- C11H14ClNO2 [P21, No. 4]: r2SCAN+rVV10 modulus of rigidity (G) 6.7 GPa, Young's modulus (Y) 16.9 GPa, ν 0.27, density ρ 1.42 g/cc, modulus of hydrostatic compression 11.9 GPa, AU 0.60
- HO6OsPb2 [Cm, No. 8]: r2SCAN Néel temperature 109 K, mean-field ordering temperature 211 K, θCW -164 K, magnon band width 142 meV, maximum spin-wave velocity 97 km/s, spin-wave velocity along the slowest direction 20 km/s
- In3Sn8Sr3 [Immm, No. 71]: r2SCAN shortest In–Sn bond length 3.02 Å, Sn–Sn nearest-neighbor distance 3.02 Å, shortest Sr–In bond length 3.41 Å, shortest Sr–Sn bond length 3.66 Å
- La5O2Zn2 [Ima2, No. 46]: r2SCAN+rVV10 volume 26.0 Å^3/atom
- Cu3La7O16SrZn [P1, No. 1]: r2SCAN abs(CQ) for Zn 22.5 MHz, Zn NQR frequency ν_NQR (highest line) 6.75 MHz
- CuFe3Ti4 [P4/mmm, No. 123]: r2SCAN ħω_p (intraband, unscreened) 4.37 eV, minimum unscreened ħω_p over polarizations 3.84 eV, first (lowest) plasmon energy 15.40 eV, solar absorptance of an opaque sample 44 %, VLT (10 nm film) 22 %, bandwidth of hyperbolic dispersion 0.00 eV
- Ba4NpHf3O12 [Im-3m]: r2SCAN+U calculated Eg 2.59 eV
- Ir2Mg3PtY3 [P-62m, No. 189]: r2SCAN stiffness coefficient c11 138 GPa, stiffness coefficient c12 68.7 GPa, stiffness coefficient c13 81.2 GPa, stiffness coefficient c33 130 GPa, stiffness coefficient c44 45.9 GPa